Calculated properties

TiZnK₂O₄ [Pca2₁, No. 29] was studied in a calculation of effective masses (r2SCAN on HSE06's structure, without spin-orbit coupling), where its electron density-of-states effective mass equals 0.64 mₑ, its valence-band DOS effective mass equals 19.15 mₑ, its average hole effective mass equals 17.24 mₑ, its smallest vertical gap to the next band up among states near the conduction band edge equals 0.31 eV, its m*e along the lightest axis equals 0.63 mₑ and its electron effective mass in the heaviest direction equals 0.66 mₑ.
TbCsS₂ [P6₃/mmc, No. 194] was studied in r2SCAN meta-GGA, where its electron density-of-states effective mass equals 1.20 mₑ, its valence-band DOS effective mass equals 3.77 mₑ, its smallest vertical gap to the next band up among states near the conduction band edge equals 0.30 eV, its m*e along the lightest axis equals 0.49 mₑ, its electron effective mass in the heaviest direction equals 0.57 mₑ and its energy of the lowest opposite-spin conduction state above the conduction band minimum equals 0.00 eV.
thallium tantalum selenide (Tl₃TaSe₄) [I4̄3m, No. 217] was studied in r2SCAN meta-GGA, where its electron density-of-states effective mass equals 4.32 mₑ, its valence-band DOS effective mass equals 4.07 mₑ, its smallest vertical gap to the next band up among states near the conduction band edge equals 0.00 eV, its m*e along the lightest axis equals 1.00 mₑ, its electron effective mass in the heaviest direction equals 1.00 mₑ and its energy of the lowest opposite-spin conduction state above the conduction band minimum equals 0.00 eV.
AlCdSbSe [R3m, No. 160] was studied in r2SCAN+rVV10, where its electron density-of-states effective mass equals 0.13 mₑ, its valence-band DOS effective mass equals 1.03 mₑ, its smallest vertical gap to the next band up among states near the conduction band edge equals 1.42 eV, its m*e along the lightest axis equals 0.11 mₑ, its electron effective mass in the heaviest direction equals 0.16 mₑ and its energy of the lowest opposite-spin conduction state above the conduction band minimum equals 0.00 eV.
Sm₂C₃N₆ [C2/m, No. 12] was studied in r2SCAN+rVV10, without spin-orbit coupling, at 300 K, where its electron density-of-states effective mass equals 2.45 mₑ and its valence-band DOS effective mass equals 3.62 mₑ.
Within r2SCAN meta-GGA, alpha-Bi2O3 [P21/c] is found to have an electron density-of-states effective mass of 1.41 mₑ, a valence-band DOS effective mass of 2.07 mₑ, a smallest vertical gap to the next band up among states near the conduction band edge of 0.10 eV, a m*e along the lightest axis of 0.54 mₑ, an electron effective mass in the heaviest direction of 1.43 mₑ and an energy of the lowest opposite-spin conduction state above the conduction band minimum of 0.00 eV.
ReLi₅N₄ [Pmmn, No. 59] was studied in r2SCAN meta-GGA, where its electron density-of-states effective mass equals 2.09 mₑ, its valence-band DOS effective mass equals 2.79 mₑ, its smallest vertical gap to the next band up among states near the conduction band edge equals 0.28 eV, its m*e along the lightest axis equals 1.44 mₑ, its electron effective mass in the heaviest direction equals 3.39 mₑ and its energy of the lowest opposite-spin conduction state above the conduction band minimum equals 0.00 eV.
MnZnO₃ [R3̄, No. 148] was studied in r2SCAN+rVV10, where its electron density-of-states effective mass equals 4.97 mₑ, its valence-band DOS effective mass equals 4.87 mₑ, its smallest vertical gap to the next band up among states near the conduction band edge equals 0.17 eV, its m*e along the lightest axis equals 1.86 mₑ, its electron effective mass in the heaviest direction equals 2.72 mₑ and its energy of the lowest opposite-spin conduction state above the conduction band minimum equals 0.08 eV.